Computed values

According to a dielectric-dependent hybrid + spin-orbit coupling, the junction between Pb₀.₅Sr₀.₅SnO₃ and Sr₀.₅Ca₀.₅Hf₀.₂₅Ti₀.₇₅O₃, (001) orientation, at the in-plane lattice constant of NdScO₃ has a valence band offset ΔE_v (positive if lower in the second layer) of 0.518 eV, a calculated band gap of the first layer of 3.345 eV and a calculated band gap of the second layer of 3.839 eV.
According to a dielectric-dependent hybrid + spin-orbit coupling, the junction between Pb₀.₅Sr₀.₅ZrO₃ and BiScO₃, (001) orientation, at the in-plane lattice constant of BiScO₃ has a valence band offset ΔE_v (positive if lower in the second layer) of 0.125 eV, a calculated band gap of the first layer of 4.115 eV and a calculated band gap of the second layer of 3.488 eV.
At the a dielectric-dependent hybrid + spin-orbit coupling level, the junction between BaGe₀.₂₅Zr₀.₇₅O₃ and PbZrO₃, (001) orientation, at the in-plane lattice constant of PbZrO₃ shows a valence band offset ΔE_v (positive if lower in the second layer) of -1.032 eV, a calculated band gap of the first layer of 5.327 eV and a calculated band gap of the second layer of 3.495 eV.
At the a dielectric-dependent hybrid + spin-orbit coupling level, the junction between Ag₀.₅K₀.₅TaO₃ and Na₀.₅K₀.₅NbO₃, (001) orientation, at the in-plane lattice constant of SrTiO₃ shows a valence band offset ΔE_v (positive if lower in the second layer) of 0.271 eV, a calculated band gap of the first layer of 3.496 eV and a calculated band gap of the second layer of 3.110 eV.